Calculated properties

Q: What does r2SCAN give for Mg3MoP4 (Pmn21, no. 31) (remark: without LO-TO splitting)?
A: The highest Γ-point phonon frequency is 427 1/cm.

Q: What does B3LYP give for ordered CdS0.5Te0.5 (P-4m2, no. 115) (+1.2% uniaxial strain along [100])?
A: The calculated direct gap Eg,dir is 1.554 eV.

Q: What does PBEsol give for CaYSb (P4/nmm)?
A: The formation enthalpy is -0.85 eV atom⁻¹.

Q: What does r2SCAN+D3(BJ) give for Ac2SeSBr2 (P-4m2, no. 115)?
A: The formation enthalpy is -2.49 eV atom⁻¹.